DFT results

alpha-Al2O3, substitutional Au on the Al site (Au_Al), charge 0, spin 1, about C3 symmetry, nucleus: O with 4 Al at 1.83 to 2.00 Å, 4.21 Å from the atom with the most spin, mean of 3 alike
functional: HSE06
smallest-magnitude principal value of the ¹⁷O hyperfine tensor: -1.80 MHz
oxygen-17 hyperfine interaction tensor eigenvalue with the middle absolute value: -1.89 MHz
¹⁷O principal hyperfine coupling constant (largest in magnitude): -4.44 MHz
core spin-polarisation contribution to A_iso(¹⁷O): 0.60 MHz

monoclinic HfO2, substitutional Hg on the Hf site (Hg_Hf), charge -1, spin 1/2, about C1 symmetry, nucleus: O with 3 Hf at 2.05 to 2.14 Å, 2.67 Å from the atom with the most spin
functional: HSE06
smallest-magnitude principal value of the ¹⁷O hyperfine tensor: 0.58 MHz
oxygen-17 hyperfine interaction tensor eigenvalue with the middle absolute value: 0.79 MHz
¹⁷O principal hyperfine coupling constant (largest in magnitude): -13.6 MHz
core spin-polarisation contribution to A_iso(¹⁷O): 3.95 MHz